1. BN (space group P63/mmc), layered hexagonal structure, in tension along [2-1-10], other stresses relaxed: r2SCAN+rVV10 (remark: past the first instability in r2SCAN+rVV10) separation of the boron–nitrogen neighbours most extended by the load at 25% applied tensile strain 1.704 Å, separation of the boron–nitrogen neighbours most extended by the load at 27.5% applied tensile strain 1.733 Å, separation of the boron–nitrogen neighbours most extended by the load at 30% applied tensile strain 1.763 Å, separation of the boron–nitrogen neighbours most extended by the load at 32.5% applied tensile strain 1.793 Å, separation of the boron–nitrogen neighbours most extended by the load at 35% applied tensile strain 1.822 Å, separation of the boron–nitrogen neighbours most extended by the load at 37.5% applied tensile strain 1.851 Å